First-principles data

| compound | space group | case | method | remark | result |
|---|---|---|---|---|---|
| L21 AlCu2Ti | - | antimony dopant on an aluminum site (Sb_Al), 1 in every 8 substituted | HSEsol | - | density of states N(E) averaged over approximately EF ± 0.4 eV 0.335 states/eV per atom |
| delta-AuSn | P63/mmc | Ag substituting for Au, 4.17% Ag | r2SCAN+SOC | doubtful | density of states N(E) averaged over approximately EF ± 0.4 eV 0.410 states/eV per atom |
| MnCo2Fe3 | P-3m1 | - | DFT-LDA | - | density of states N(E) averaged over approximately EF ± 0.4 eV 1.393 states/eV per atom; spin polarization P close to the Fermi level -2.30 %; maximum spin magnetic moment on a single atom 2.362 μB; E_MCA (positive: easy axis, negative: easy plane) -0.019 meV atom⁻¹; magnetocrystalline anisotropy constant K (K > 0 for an easy axis) -0.283 MJ/m³; orbital moment of the most magnetic element 0.063 μB |
| Hf2Si | I4/mcm | - | MS1 | - | density of states N(E) averaged over approximately EF ± 0.4 eV 0.440 states/eV per atom |
| CaCuO2 | P4/mmm | N substituting for O, 1 in 16 | BEEF-vdW | - | density of states N(E) averaged over approximately EF ± 0.4 eV 0.321 states/eV per atom |
| ZrCoZn4 | Pmma | - | r2SCAN+rVV10 | - | density of states N(E) averaged over approximately EF ± 0.4 eV 0.464 states/eV per atom |
| Ni3Sb | I4/mmm | - | DFT (PBEsol) | - | density of states N(E) averaged over approximately EF ± 0.4 eV 0.785 states/eV per atom |
| InAg2Au3 | P-6m2 | neutral antisite indium on the silver sublattice (In_Ag), supercell of 24 atoms | DFT (PBEsol) | - | density of states N(E) averaged over approximately EF ± 0.4 eV 0.285 states/eV per atom |
| Sn2La6NO | Fm-3m | phosphorus dopant on a nitrogen site (P_N), 1 in every 4 substituted | r2SCAN meta-GGA | - | density of states N(E) averaged over approximately EF ± 0.4 eV 0.772 states/eV per atom |
| ScLaMg6 | P4/mmm | tungsten dopant on a scandium site (W_Sc), 1 in every 4 substituted | r2SCAN meta-GGA | - | density of states N(E) averaged over approximately EF ± 0.4 eV 0.572 states/eV per atom |
| Ni4Pd3IrSi8 | Cm | - | vdW-DF-C09 | - | density of states N(E) averaged over approximately EF ± 0.4 eV 0.299 states/eV per atom |
| Ag3In | C2/m | - | r2SCAN meta-GGA | - | density of states N(E) averaged over approximately EF ± 0.4 eV 0.297 states/eV per atom |
| Al3Zn4AgY2 | P-4m2 | neutral zinc vacancy (V_Zn) (site 2 of 3), supercell of 30 atoms | DFT-LDA | - | density of states N(E) averaged over approximately EF ± 0.4 eV 0.467 states/eV per atom |
| CoTi6S2 | P31m | neutral titanium vacancy (V_Ti) (11-fold site), supercell of 27 atoms | DFT (PBEsol) | - | density of states N(E) averaged over approximately EF ± 0.4 eV 0.840 states/eV per atom |
| NiZrSi | Pnma | neutral interstitial phosphorus (P_i), supercell of 24 atoms | HSE06 hybrid DFT | - | density of states N(E) averaged over approximately EF ± 0.4 eV 0.312 states/eV per atom |
| Au3In5Sn | P3m1 | neutral Au-on-In antisite (site 1 of 5), 36-atom cell | DFT (PBEsol) | - | density of states N(E) averaged over approximately EF ± 0.4 eV 0.349 states/eV per atom |